formula; symmetry; system; theory; remark; result
MeOH adsorbed on bare 4H-SiC(11-20); -; adsorbed without dissociation, 0.93/nm²; HSE06-D3//r2SCAN+rVV10; "the same calculation in r2SCAN+rVV10 missed its lab check; at best metastable, as a reacted form is lower in r2SCAN+rVV10"; ΔE_ads (negative means binding) -1.78 eV
bixbyite In2O3; Ia-3; interstitial Na, charge +1, no free-carrier scattering, 1e20 defects/cm³; HSE06 (partly with r2SCAN force constants) + T-matrix and Boltzmann transport; "the same calculation in r2SCAN missed its lab check on dopants that give free carriers; the defect's scattering is probably a little low"; "mean phonon-defect scattering rate at 0.5 THz (force-constant perturbation only) 0.014 ns⁻¹; mean phonon-defect scattering rate at 1 THz (force-constant perturbation only) 0.26 ns⁻¹; mean phonon-defect scattering rate at 1.5 THz (force-constant perturbation only) 1.7 ns⁻¹; mean phonon-defect scattering rate at 2 THz (force-constant perturbation only) 6.8 ns⁻¹; mean phonon-defect scattering rate at 3 THz (force-constant perturbation only) 56 ns⁻¹; mean phonon-defect scattering rate at 4 THz (force-constant perturbation only) 71 ns⁻¹"
fluorinated m-HfO₂(-111) at a coverage of 18.3 F atoms nm⁻²; -; "surface Hf atom (bonded to 5 F and 3 O, and to N of the adsorbate; 1.6 Å below the adsorbate-free surface's top heavy atom) beside intact adsorbed N2H4, surface concentration Γ = 0.76 nm⁻²"; r2SCAN ΔSCF on r2SCAN+rVV10 geometries; "its lab check passed, but had no case like this; the surface is metastable, as it has a lower form; its calibration, in a metal, may not carry over; a bond of the surface opens; less sure for a transition metal in a compound"; BE(Hf 4f7/2) relative to E_vac of the surface prior to adsorption (single-line experimental calibration) 24.82 eV
a-SiO₂ with F coverage of 4.1 nm⁻²; -; "C atom (bonded to 2 H, N and C; one of 4 alike) of intact adsorbed Hf(NEtMe)4, surface concentration Γ = 0.69 nm⁻²"; r2SCAN ΔSCF on r2SCAN+rVV10 geometries; "its lab check passed, but had no case like this; one small patch, and a learned potential made the glass; the surface is metastable, as it has a lower form"; BE(C 1s) relative to E_vac of the surface prior to adsorption (single-line experimental calibration) 291.30 eV
layered hexagonal (held flat) AlN with Ca on 16.7% of the cation sites and Zr on 16.7% of the cation sites; -; clamped to the wurtzite phase's (0001) plane at +1% biaxial strain, one quasi-random Al32Ca8Zr8N48 cell; r2SCAN meta-GGA; not checked against measurements; "lattice parameter a 3.343 angstrom; unit-cell dimension along the c axis 4.640 angstrom"
gaseous LaCl2(OSiMe3)⁻; -; doublet, anion of: dichloro(trimethylsiloxo)lanthanum; ωB97X-D3(BJ); -; "Hirshfeld charge of the lanthanum atom 0.31 e; Hirshfeld (stockholder) charge of each Cl atom -0.43 e; sum of Hirshfeld atomic charges over the OSi(CH3)3 ligand -0.46 e; Hirshfeld spin population on the La atom 0.94; Hirshfeld ρs per Cl atom 0.01; ligand spin population (Hirshfeld), OSiMe3 0.03"
β-Ga2O3; C2/m; C on O's site next to Zn on Ga's site, in its lowest form at each charge; DD-r2SCAN; not checked against measurements; relaxation volume in charge state 0 7.8 Å^3
α-Si₃N₄; P31c, #159; aluminum at an interstitial site; r2SCAN meta-GGA; "the spin is unsure; a lower state may be missing"; number of unpaired electrons (q = -5) 0.0
hexagonal TiB₂; P6/mmm, #191; bismuth on the boron site, rich limits from the elemental reference phases or the onset of spontaneous vacancy formation, neglecting secondary compound phases; RPBE on r2SCAN geometries; "not checked against measurements; may not be converged with the cell's size"; "solution energy of Bi under Ti-rich conditions, relative to bulk Bi 10.43 eV; solution energy of Bi under B-rich conditions, relative to bulk Bi 11.98 eV"
gas-phase reaction between Ta(CH₃)₃Cl₂ and GeH₂ yielding the insertion product Ta(GeH₂Cl)(CH₃)₃Cl; -; -; PBE0-D3(BJ)//ωB97X-D3(BJ); "the same calculation in ωB97M-V missed its lab check on transition metals' reaction enthalpies; the bond is only partly broken in the product"; reaction enthalpy ΔHr (298 K) -112.5 kJ/mol
monoclinic ZrO2; P21/c; Ge on Zr's site next to Si on Zr's site, charge -1, spin 1/2, about C1 symmetry, nucleus: O with 1 Ge at 1.87 Å and 2 Zr at 2.09 to 2.13 Å, 1.87 Å from the atom with the most spin; PBEsol on HSE06 geometries; this charge is never the stable one; "¹⁷O Fermi contact term -15.5 MHz; ¹⁷O dipolar hyperfine coupling T (A∥ = a_iso + 2T) -9.34 MHz; ¹⁷O quadrupolar coupling constant CQ -2.73 MHz; atomic spin population (Voronoi partitioning) 0.058 electrons"
orthorhombic ZrSi₂; Cmcm, #63; gallium on the silicon site, energetically preferred site among the inequivalent ones; RPBE on r2SCAN geometries; not checked against measurements; Ga impurity formation energy, referenced to bulk Ga and bulk Si -0.06 eV
unmodified rhodium (111); -; ordered monolayer of the phosphonic acid C11H25O4P (R-PO(OH)2 → RPO3H* + ½ H2, R = 11-hydroxyundecyl), grafting density 3.22 molecules/nm², 1 per simulation cell; rev-vdW-DF2; not checked against measurements; "grafting energy per molecule from the vapour onto the ungrafted surface (favourable when negative) -2.39 eV; area-normalised energy of reaction between the uncoated substrate and the vapour (negative when exothermic) -7.7 eV/nm²; bare-substrate work function 5.46 eV"
orthorhombic TiSi₂; Cmcm, #63; defect pair of a vacancy on the titanium sublattice and carbon at an interstitial site; RPBE + defect scattering theory; "not checked against measurements; only metastable, as the same atoms are lower as a pair"; isotropic average of the dilute-limit defect resistivity per at.% 60.7 μΩ cm per at.%
one Fe adatom at the A step of Zn(0001), the step with a square microfacet; -; -; r2SCAN+rVV10; "this method missed its lab check on barriers; the adatom is metastable, as it's lower once it enters or rearranges the surface; it may sink or react before it hops; a lower route may have been missed; probably depends on the cell's size"; Ed on the upper terrace (hop mechanism) 0.223 eV
polar orthorhombic (Pca21) HfO₂ with Ca on 6.25% of the cation sites and Ta on 12.5% of the cation sites; -; stress-free boundary conditions, one quasirandom Hf₂₆Ta₄Ca₂O₆₄ simulation cell, whole-cell polarization switching that swaps polar and spacer layers; r2SCAN+rVV10; not checked against measurements; "ferroelectric switching energy barrier 69.5 meV per formula unit; energy of the switched state relative to the initial state, with the dopant sites unchanged 4.4 meV per formula unit; spontaneous polarization Ps (half the switched charge along c) 53.5 μC cm⁻²"